Calculated properties

Mg5CdSSe5 [P31m] by r²SCAN => bulk modulus K 52 GPa
cubic ZnO [No. 216], point defect Mn(Zn), 1 in every 27 substituted by r2SCAN+rVV10 => net magnetic moment of the simulation cell (spin only) 5 Bohr magnetons, maximum atom-resolved spin moment 4.136 Bohr magnetons
monoclinic Ta₃WSe₈ [No. 8], two-dimensional (2D) nanosheet, 1-layer by HISS => calculated E_g 0.00 eV
CsNaHgF6 [P312], (11-20) surface, 11.8 Å film by GGA-PBEsol => γ_surf 0.20 J m-2
rhombohedral Au₂Cu₃ [No. 166], (0001)-oriented surface, thickness t = 3.6 Å by EAM (force field) => γ_surf 1.42 J m-2; vs observed: Cu0.6Au0.4 (alloy): mean surface energy 0.93 J/m² (1123 K)
La3Cu2Sn2 [Immm], (100) surface, 4.4 Å film by GGA-PBEsol => vacuum work function 2.92 eV
trigonal Ba₂Ca₇ [No. 162], (101̄0)-oriented surface, thickness t = 11.9 Å by optB88-vdW => mean density of states in a window of roughly ±0.2 eV centred on E_F 1.295 states/eV per atom
Ba2LaYSe4 [P2/m], neutral Ba vacancy (site 2 of 2), 32-atom cell by r²SCAN => mean density of states in a window of roughly ±0.4 eV centred on E_F 0.372 states/eV per atom
orthorhombic MgPb₂SSe₂ [No. 44] by rSCAN (remark: doubtful: it includes the strain energy of another functional's geometry) => enthalpy of formation -0.91 eV per atom
tetragonal Hf₆FeNi [No. 139], (100)-oriented surface, thickness t = 4.5 Å by r²SCAN => vacuum work function 3.78 eV
hexagonal CaCdPH [No. 186] by r²SCAN => mean atomic volume 19.0 Å^3/atom
trigonal Ga₂Al₂NP₃ [No. 156] by SevenNet-l3i5+D3(BJ) (machine-learned potential) => bulk modulus K 91 GPa
monoclinic Pt₄Ag [No. 12] by r²SCAN => a-axis length 9.364 angstrom, b 2.769 angstrom, lattice parameter c 6.885 angstrom, theoretical density 18.85 g cm⁻³, mean nearest-neighbour (NN) spacing 2.765 angstrom, β (conventional cell) 118.8 degrees
monoclinic Cu₅AgO₂ [No. 8] by GGA-PBEsol => calculated E_g 0.00 eV
TaAs₂, (101) thin film, ~10 Å thick, outermost As replaced by Ge by GGA-PBEsol => mean density of states in a window of roughly ±0.2 eV centred on E_F 0.407 states/eV per atom
tetragonal Ta₂Nb₅ [No. 139], (110)-oriented surface, thickness t = 11.6 Å by r2SCAN+D3(BJ)+SOC => vacuum work function 4.69 eV
monoclinic Sc₄AsSb₂Bi [No. 10], neutral point defect V(Sb) (site 2 of 2), 32-atom host supercell, chemical potentials taken from the elemental phases by DFT-LDA (remark: doubtful: it includes the strain energy of another functional's geometry) => E_f 3.45 eV
tetragonal Mn₄N₃ [No. 139], point defect Cr(Mn) (5-fold site), 1 in every 20 substituted by PET-OMat-S (machine-learned potential) => substitution energy E_sub -0.13 eV
TaW2MoP4 [P3m1] by DFT-LDA => mean density of states in a window of roughly ±0.4 eV centred on E_F 0.417 states/eV per atom
orthorhombic Ag₁₁CuSn₃Sb [No. 25], neutral point defect Sb(Ag) (site 5 of 6), 32-atom supercell by DFT-LDA => mean density of states in a window of roughly ±0.4 eV centred on E_F 0.280 states/eV per atom
Nb4CoAs [P4/mcc], (101) surface, 7.8 Å film by GGA-PBEsol => γ_surf 2.34 J m-2
triclinic W₃MoS₃Te₅ [No. 1], neutral point defect V(Te) (site 3 of 5), 24-atom host supercell, chemical potentials taken from the elemental phases by r2SCAN+rVV10 => E_f 2.55 eV
CaAuSb, (101̄0) thin film, ~8 Å thick, outermost Au replaced by Ag by r²SCAN (remark: doubtful: the gap is so narrow that the bands may be crossed or inverted) => calculated min. direct gap 0.141 eV
orthorhombic Ta₃Ag₂ [No. 69] by r2SCAN+SOC => mean density of states in a window of roughly ±0.4 eV centred on E_F 0.583 states/eV per atom